Computed values

[r²SCAN+rVV10] P-3m1 SrMg2Bi2(0001) on Fm-3m GeTe(111): work of separation (WoS) = 0.553 J/m^2, shortest interatomic distance across the interface = 2.69 angstrom, interface dipole (ID) = -0.685 eV
[r²SCAN+rVV10] film of Pnma Sr2Sn(001) on Fd-3m Si(100): work of separation (WoS) = 1.58 J/m^2, shortest interatomic distance across the interface = 2.70 angstrom, interface dipole (ID) = -1.98 eV
[r²SCAN+rVV10 with HSE06 band edges] C2/c BiVO4(010)/R-3m BaTiF6(10-10): hole barrier from the film into the substrate = 2.92 eV, electron barrier from the substrate into the film = -0.575 eV
[r²SCAN+rVV10 with HSE06 band edges] P-3m1 Sb2Te(0001)/P-3m1 Ge2Sb2Te5(0001) interface (remark: this method failed a lab check: a barrier's change between two metals on one substrate): φBn = -0.0880 eV, φBp = 0.421 eV
[r²SCAN+rVV10] film of P6_3/mmc Mg(0001) on Pm-3m Ni3Si(111), lattice match 2: work of separation (WoS) = 2.67 J/m^2, shortest interatomic distance across the interface = 2.44 angstrom, work function of the film minus that of the substrate = -1.29 eV
[r²SCAN+rVV10 with HSE06 band edges] NiTe2–1L-MoSe2 interface (remark: this method failed a lab check: a barrier's change between two contacts, against spectra): φBn = 0.807 eV, φBp = 0.998 eV
[r²SCAN+rVV10] film of P6_3/mmc Zn(10-10) on R-3c TeO3(01-12): shortest interatomic distance across the interface = 2.03 angstrom, interface dipole (ID) = -3.51 eV
[r²SCAN+rVV10] film of Pmmn Cu3Sn(001) on Immm Nb3B4(001): work of separation (WoS) = 3.20 J/m^2, shortest interatomic distance across the interface = 2.29 angstrom, work function of the film minus that of the substrate = 0.551 eV